- TmFe6Sn6 (space group P6/mmm), (11-20) surface: DFT-r2SCAN surface energy 1.1 J/m²
- RbVO3 (space group Pbcm), (010) surface: DFT-r2SCAN surface energy 0.3 J/m²
- orthorhombic Mg2AgAl (100) surface (space group Cmcm), slab: large: DFT-r2SCAN adsorption energy of F by r2SCAN -2.369 eV
- CoGaSn (space group F-43m): DFT-r2SCAN bulk modulus 121 GPa
- monoclinic RuO4 (space group C2/c): r²SCAN+rVV10 net magnetic moment 0.0 μB per atom
- rhombohedral TbAl3 (space group R-3m): DFT-r2SCAN density 5.13 g/cm³, energy above competing phases 8 meV/atom, states at Fermi level 0.31 per eV per atom [expt.: TbAl3 (hexagonal): density = 5.124 g/cm³ (X-ray density)]
- rhombohedral Bi4Te5S (space group R-3m): HSE06+D3 formation energy -0.3 eV per atom
- GdNi2Zn3 (space group P6/mmm): DFT-r2SCAN formation energy -0.4 eV per atom
- orthorhombic Sr3Zr2O7 (space group Cmc2_1): DFT-HSE06 net magnetic moment 0.0 μB per atom
- olivine-type Mg2SnS4: DFT-r2SCAN volume 22 Å³ per atom
- PbNb2O6 (space group C2/c): HSE06 (on a learned potential's structures, which DFT didn't relax again where its forces were small, with any size correction from that potential's own relaxations, and in HSE06's lattice) migration barrier for interstitial Cu along the easiest path, by HSE06 0.725 eV
- orthorhombic Pu2Hg3Bi3 (space group Pmmm): DFT-r2SCAN density 13.04 g/cm³, energy above competing phases 3 meV/atom, cohesive energy 2.24 eV/atom, states at Fermi level 0.78 per eV per atom